{"compound": "ThZn₄", "space_group": "I4/mmm, tetragonal", "method": "HSE06", "density of states within about 0.2 eV of the Fermi level [states/eV per atom]": 0.374}
{"compound": "YScInAl", "space_group": "P4mm", "system": "neutral Sc-on-Y antisite, 32-atom cell", "method": "PBEsol", "density of states within about 0.4 eV of the Fermi level [states/eV per atom]": 0.619}
{"compound": "BaAlSiF", "space_group": "P4/nmm", "system": "neutral Si vacancy, 32-atom cell", "method": "r²SCAN", "remark": "doubtful: the moment doesn't fit the electron count, so bands are partly filled on this k-mesh", "net spin moment of the cell [μB]": 0.889, "largest spin moment on one atom [μB]": 0.055}
{"compound": "D019 InNi₃", "system": "point defect Zr(In), 1 in 6", "method": "r²SCAN", "density of states within about 0.4 eV of the Fermi level [states/eV per atom]": 0.846, "spin polarisation near the Fermi level [%]": -34.10, "largest spin moment on one atom [μB]": 0.257}
{"compound": "ordered GeS₀.₄Se₀.₂Te₀.₄", "space_group": "Cm, monoclinic", "system": "(010) facet, 5.9 Å film", "method": "PBEsol", "ionization energy [eV]": 4.82}
{"compound": "CdCN2", "space_group": "R-3m", "system": "Fe substituting for Cd, 1 in 13", "method": "r²SCAN", "remark": "doubtful: the run may have ended in a false, metastable or unconverged electronic or spin state", "substitution energy [eV]": 0.74}
{"compound": "Sn₄TaTi", "space_group": "I4/mcm, tetragonal", "system": "neutral point defect Sn(Ti), 24-atom cell", "method": "LDA", "density of states within about 0.4 eV of the Fermi level [states/eV per atom]": 0.653}
{"compound": "Co₆MoTi", "space_group": "Pmm2, orthorhombic", "method": "r²SCAN", "remark": "doubtful", "net moment [μB/atom]": 0.87}
{"compound": "AgAu₂Zn₄", "space_group": "R3̄m, rhombohedral", "method": "GAM", "energy of formation [eV/atom]": -0.02}
{"compound": "TiPt3", "system": "(100) film, about 8 Å thick", "method": "HSE06", "computed band gap [eV]": 0.00}
{"compound": "Ba₅Nb₄O₁₅", "space_group": "P3̄m1, trigonal", "system": "point defect Ta(Nb) (3-fold site), 1 in 4", "method": "MACE-MPA-0 (machine-learned potential)", "substitution energy [eV]": -0.94}
{"compound": "Bi2CuO4", "space_group": "I4/mmm", "system": "In substituting for Cu, 1 in 5", "method": "r2SCAN+D3(BJ)-ATM", "substitution energy [eV]": -1.08}